Calculated properties

With MACE-MPA-0 (machine-learned potential), we obtain for carbon incorporated on the boron sublattice in BInSc3 [R-3m] (1 in every 7 substituted) a substitution energy of -1.38 eV.

Calculations on germanium incorporated on the antimony sublattice (next to 8 Cu and 4 Ni) in Cu3Ni3Sb2 [P-4m2] (1 in every 8 substituted) with GGA-PBEsol yield a substitution energy of -0.39 eV.

Calculations on carbon incorporated on the nitrogen sublattice (next to 3 Ta and 3 W) in N3TaTiW [P3m1] (1 in every 12 substituted) with SCAN (remark: doubtful: it includes the strain energy of another functional's geometry) yield a substitution energy of 0.67 eV.

Calculations on antimony incorporated on the tellurium sublattice in antifluorite K2Te (1 in every 8 substituted) with GGA-PBE (remark: doubtful) yield a substitution energy of 2.56 eV.

Calculations on tin incorporated on the antimony sublattice (next to 1 Al and 3 B) in AlBSb2 [P3m1] (1 in every 18 substituted) with GGA-PBEsol yield a substitution energy of -0.24 eV.

Calculations on Sb substituting for Si (9-fold site) in Ta5Si3 [Fmmm] (1 in 12) with GGA-PBEsol yield a substitution energy of 3.23 eV.

Calculations on Pb substituting for In (site 2 of 2) in KNa3In2Al2 [P-4m2] (1 in 8) with GGA-PBEsol yield a substitution energy of 0.01 eV.

Calculations on W substituting for Mo in TaMoS4 [P-6m2] (under +1% of biaxial strain in the (0001) plane, 1 in 4) with PET-OMat-S (machine-learned potential) (remark: doubtful: it includes the strain energy of another functional's geometry) yield a substitution energy of 0.19 eV.

With r²SCAN, we obtain for Hf substituting for Ti in C54 TiSi2 [Fddd] (1 in 12) (remark: doubtful: it includes the strain energy of another functional's geometry) a substitution energy of 0.34 eV.

Calculations on P substituting for N in HfWN2 [P-6m2] (1 in 18) with GGA-PBE yield a substitution energy of 2.34 eV.

Calculations on iodine incorporated on the tellurium sublattice in ordered PtSSe0.5Te0.5 [Pm] (1 in every 4 substituted) with optB88-vdW (remark: doubtful: it includes the strain energy of another functional's geometry) yield a substitution energy of 0.16 eV.

With GGA-PBE, we obtain for antimony incorporated on the tin sublattice (site 3 of 3) in S2Se4Sn3 [P3m1] (1 in every 12 substituted) (remark: doubtful: it includes the strain energy of another functional's geometry) a substitution energy of 0.64 eV.

With LDA, we obtain for antimony incorporated on the tin sublattice in ordered Ge0.5SiSn0.5C [I-4m2] (1 in every 5 substituted) a substitution energy of 1.38 eV.

With r²SCAN, we obtain for niobium incorporated on the tantalum sublattice in Si2TaTi [P-6m2] (1 in every 9 substituted) (remark: doubtful) a substitution energy of -0.10 eV.

With SCAN, we obtain for cadmium incorporated on the aluminum sublattice (site 3 of 4) in ordered AlSe0.75S0.25 [P3m1] (1 in every 16 substituted) (remark: doubtful: it includes the strain energy of another functional's geometry) a substitution energy of 1.57 eV.

Calculations on indium incorporated on the cadmium sublattice in CdS4Y2 [I41/amd] (1 in every 4 substituted) with GGA-PBEsol yield a substitution energy of 0.46 eV.